Simulation summary

With r2SCAN+rVV10, we obtain for a surface Ta atom (bonded to 10 Ta, and to Cl of the adsorbate; level with the adsorbate-free surface's top heavy atom; one of 2 alike) beside the adsorbed product of the step AlCl3 → AlCl2* + Cl* on bare Ta(110) surface (adsorbed at an areal density of 0.81/nm²) (remark: the product may have lower forms) a shortest bond length Ta-Ta of 2.77 Å, a longest bond length Ta-Ta of 3.48 Å and a bond length Ta-Cl (to the adsorbate) of 2.54 Å.